{"compound": "monoclinic Cd2 Mg1 Te3", "space_group": "#8", "method": "PBEsol", "remark": "doubtful: it relaxed to a cell whose proportions differ from the given one's by over 8%", "m_e* [m_e]": 0.10}
{"compound": "CuPt-ordered In2SbAs(11-20)", "space_group": "#160", "system": "4.5 Å film", "method": "PBE", "electron affinity χ [eV]": 3.7}
{"compound": "mitrofanovite Pt3Te4(10-11)", "system": "6.9 Å film", "method": "PET-OMAD-S (machine-learned potential)", "surface energy [J/m²]": 0.7}
{"compound": "tetragonal Co2 Ge2 La1(101)", "space_group": "#139", "system": "11.4 Å film", "method": "r2SCAN", "remark": "doubtful: it includes the strain energy of another functional's geometry", "surface energy [J/m²]": 1.5}
{"compound": "monoclinic Ge3 Se4 Sn1", "space_group": "#11", "system": "2D sheet, 1 layer", "method": "rev-vdW-DF2", "remark": "doubtful", "electron affinity χ [eV]": 3.5}
{"compound": "monoclinic As3 Ga4 In1 Sb2", "space_group": "#8", "method": "MACE-MPA-0 (machine-learned potential)", "formation energy [eV per atom]": -0.2}
{"compound": "hexagonal Al2 Se1 Te1", "space_group": "#187", "method": "LDA", "m_e* [m_e]": 0.43}
{"compound": "NiSeS", "space_group": "P21/c", "system": "(001) surface, 5.7 Å film", "method": "PBEsol", "remark": "doubtful", "DOS near E_F (about ±0.2 eV) [states/eV per atom]": 0.474}
{"compound": "cubic zinc rhodium oxide", "space_group": "#227", "method": "PBEsol", "remark": "doubtful", "ε_s": 13}
{"compound": "tetragonal Nb1 O4 Ti1(100)", "space_group": "#119", "system": "7.8 Å film", "method": "MACE-MPA-0 (machine-learned potential)", "surface energy [J/m²]": 0.7}
{"compound": "PbSnS2", "space_group": "Amm2", "system": "sheet, 3 layers", "method": "LDA", "remark": "doubtful", "electron affinity χ [eV]": 3.0}
{"compound": "Sr2CuO3", "space_group": "Immm", "method": "SevenNet-0 (machine-learned potential)", "formation energy [eV per atom]": -2.1}